FeNiB₂ (Pmc2₁, no. 26)
functional: r2SCAN
remark: doubtful
N(E) within ~0.2 eV of EF: 0.159 states/eV per atom

SnPtS₄ (P3̄m1, no. 164)
functional: PBE+D3(BJ)
a-axis length: 3.614 Å
lattice parameter c: 10.65 Å
ρ_calc: 6.091 g cm⁻³
nearest-neighbor distance averaged over all atoms: 2.485 Å

MgCuO₂ (P4mm, no. 99)
functional: rev-vdW-DF2
E_form: -1.52 eV atom⁻¹

Ta₃CN₂ (Pmm2, no. 25), ε_[100] = -1.6%, uniaxial
functional: PBEsol
first-shell N bond distance (max.): 2.167 Å
mean lateral strain ε_lat: 0.337 %

ZrW₅N₆ (C2/m, no. 12)
functional: optB88-vdW
N(E) within ~0.4 eV of EF: 0.423 states/eV per atom

hexagonal InGaO3 (P63/mmc)
functional: PBE
calculated E_gap: 1.59 eV
lab value: InGaO3 (β-Ga2O3 type, C2/m): band gap 3.3 eV (approximate)

α-germanium monotelluride, +1.5% (0001) biaxial strain
functional: MACE-MPA-0 (machine-learned potential)
E_strained − E_unstrained: 2.728 meV atom⁻¹
mean biaxial stress (tension positive): 1.022 GPa

Ag₂NiSn (P4/nmm, no. 129), +1% (110) biaxial strain
functional: PBEsol
εzz (z normal to the (110) plane): -1.232 %

rhombohedral LAO
functional: PBEsol
static k value: 26.7
lab value: static permittivity 24 (pseudocubic)

HfSiC2 (R3m)
functional: WC
calculated E_gap: 1.19 eV

ScYAlN₃ (P3m1, no. 156)
functional: MS2
remark: doubtful: it includes the strain energy of another functional's geometry
E_form: -1.57 eV atom⁻¹

PdNi₃SiGe₃ (Pm, no. 6), ε_[100] = +1.2%, uniaxial
functional: PW91
N(E) within ~0.2 eV of EF: 0.308 states/eV per atom

rutile stannic oxide, under biaxial strain of +2% in the (110) plane, other dimensions fixed
functional: HSEsol
calculated E_gap: 2.26 eV
lab value: unstrained SnO2 (rutile, P42/mnm): band gap 3.6 eV (direct, low temperature)

Mg₃Zn₃Al₄N₈ (C2, no. 5)
functional: r2SCAN
calculated E_gap: 2.42 eV

Pd₃Nb₂Te₈ (Pbam, no. 55)
functional: r2SCAN+rVV10
remark: doubtful: it includes the strain energy of another functional's geometry
E_form: -0.47 eV atom⁻¹

LaLuAl₂O₆ (R32, no. 155), +1% (0001) biaxial strain
functional: PBE
harmonic mean of the directional hole effective masses: 0.928 m_e
E_strained − E_unstrained: 2.757 meV atom⁻¹
mean biaxial stress (tension positive): 4.399 GPa